* Ba-doped, O-deficient tetragonal HfO₂ (P42/nmc) with Ba on 3.12% of cation sites and compensating vacancies on 1.56% of O sites, clamped to the polar phase's (001) plane at -1% biaxial strain, in its own lowest orientation, one quasi-random Hf31BaO63 cell: r2SCAN+rVV10 (remark: the tetragonal cell is distorted, and is tetragonal only on average) mean Born effective charge of Ba 2.80 e, mean Born effective charge of Hf 5.23 e, mean Born effective charge of O -2.62 e
* Ba-doped m-HfO₂ (P21/c), 9.38 cat% Ba, with 4.69% compensating O vacancies, stress-free, one quasi-random Hf29Ba3O61 cell: r2SCAN+rVV10 mean Born effective charge of Ba 2.87 e, mean Born effective charge of Hf 5.08 e, mean Born effective charge of O -2.56 e